the gas-phase reaction [InMe2F]2 → 2 InMe2F was studied in a collision-limit estimate on ωB97M-V//PBE0-D3(BJ) (remark: not checked against measurements), where its log10 of the upper-bound first-order rate constant (s⁻¹) in the high-pressure limit at 200 °C equals -2.4 and its log10 of the upper-bound first-order rate constant (s⁻¹) in the high-pressure limit at 300 °C equals 1.3. Within a collision-limit estimate on r2SCAN-D4//PBE0-D3(BJ), the gas-phase reaction TaCpCl4 → TaCpCl3 + Cl (remark: not checked against measurements) is found to have a log10 of the upper-bound first-order rate constant (s⁻¹) in the high-pressure limit at 200 °C of -19.3, a log10 of the upper-bound first-order rate constant (s⁻¹) in the high-pressure limit at 300 °C of -13.0 and a log10 of the upper-bound first-order rate constant (s⁻¹) in the high-pressure limit at 400 °C of -8.5. Within a collision-limit estimate on ωB97M(2)//PBE0-D3(BJ), the gas-phase reaction In(NMe2)(OiPr)2 → In(OiPr)2 + NMe2 (remark: not checked against measurements) is found to have a log10 of the upper-bound first-order rate constant (s⁻¹) in the high-pressure limit at 300 °C of -1.7 and a log10 of the upper-bound first-order rate constant (s⁻¹) in the high-pressure limit at 400 °C of 1.5. the gas-phase reaction Al(SiCl3)Cl2 → AlCl2 + SiCl3 was studied in a collision-limit estimate on ωB97M-V//PBE0-D3(BJ) (remark: not checked against measurements), where its log10 of the upper-bound first-order rate constant (s⁻¹) in the high-pressure limit at 200 °C equals -13.7, its log10 of the upper-bound first-order rate constant (s⁻¹) in the high-pressure limit at 300 °C equals -8.0 and its log10 of the upper-bound first-order rate constant (s⁻¹) in the high-pressure limit at 400 °C equals -4.0.